{"formula": "orthorhombic RuCoNiSi₆", "sg": "Imm2", "xc": "MS2", "remark": "doubtful: it includes the strain energy of another functional's geometry", "ΔHf [eV per atom]": -0.22}
{"formula": "trigonal GeSiCSn", "sg": "P3m1", "case": "P = 12 GPa", "xc": "PBEsol", "volume per atom [Å3/atom]": 16.2}
{"formula": "monoclinic Mg₂GeSiN₄", "sg": "Pc", "case": "P = 10 GPa", "xc": "PBEsol", "minimum optical phonon frequency ω_min at the Γ point (imaginary modes negative) [1/cm]": 166.6, "ε∞ (isotropic average)": 4.614, "directionally averaged long-wavelength refractive index": 2.148}
{"formula": "zinc-blende ZnS", "sg": "F-43m", "xc": "PBEsol", "GH [GPa]": 34.95, "polycrystalline Young's modulus (Hill) [GPa]": 91.37, "energy relative to the P63mc (form 1) phase [meV atom⁻¹]": -0.88, "measured": "shear modulus = 31.5 GPa (cubic), Young's modulus = 74.5 GPa (Cleartran grade)"}
{"formula": "alpha-Ga4GeO8", "sg": "C2/m", "case": "+2% biaxial strain in the (010) plane", "xc": "PBEsol", "d_max from Ga to its first coordination shell [Å]": 2.138, "relative change in the (010) interplanar spacing [%]": -1.168}
{"formula": "orthorhombic AuInClBr", "sg": "Amm2", "xc": "TPSS", "remark": "doubtful: it includes the strain energy of another functional's geometry", "ΔHf [eV per atom]": -0.38}
{"formula": "NiAs-type MoN", "case": "biaxially strained by -2.25% in the (11-20) plane, cell otherwise fixed", "xc": "CHGNet 0.3.0 (machine-learned potential)", "strain energy [meV atom⁻¹]": 25.92, "average in-plane stress (σxx + σyy)/2 (tensile > 0) [GPa]": -18.52}
{"formula": "monoclinic SnWO₅", "sg": "Cc", "xc": "HSE06@PBE", "computed Eg (direct) [eV]": 3.518}
{"formula": "Hg2SSe", "sg": "P3m1", "xc": "Stillinger-Weber (force field)", "minimum optical phonon frequency ω_min at the Γ point (imaginary modes negative) [1/cm]": 33.90}
{"formula": "cubic YCo₂", "sg": "Fd-3m", "case": "fixed ZrCo₂ cell", "xc": "PBEsol", "average nearest-neighbor distance [Å]": 2.542, "mean distance between the yttrium site and the 16 closest atoms [Å]": 2.850}
{"formula": "Sc2HfSiO7", "sg": "Cm", "xc": "PBE", "ΔHf [eV per atom]": -3.30}
{"formula": "Mg3ZnO4", "sg": "C2/m", "xc": "rigid-ion Morse (force field)", "GH [GPa]": 103.6, "polycrystalline Young's modulus (Hill) [GPa]": 259.2}
{"formula": "hexagonal CoAg", "sg": "P-6m2", "xc": "PBEsol", "ΔHf [eV per atom]": 0.47}
{"formula": "trigonal NbSiC₂", "sg": "P3m1", "case": "biaxially strained by +1% in the (0001) plane", "xc": "PBE", "a-axis lattice constant [Å]": 3.244, "c-axis length [Å]": 16.49, "density ρ [g cm⁻³]": 4.809, "average nearest-neighbor distance [Å]": 1.974, "smallest first-neighbour distance of carbon [Å]": 1.906, "d_max from C to its first coordination shell [Å]": 2.155}
{"formula": "rhombohedral Sn₃PtS₈", "sg": "R-3m", "xc": "vdW-DF", "minimum optical phonon frequency ω_min at the Γ point (imaginary modes negative) [1/cm]": 66.89}
{"formula": "orthorhombic ordered TaGa₀.₅Al₀.₅", "sg": "Cmmm", "xc": "LDA", "volume per atom [Å3/atom]": 15.8}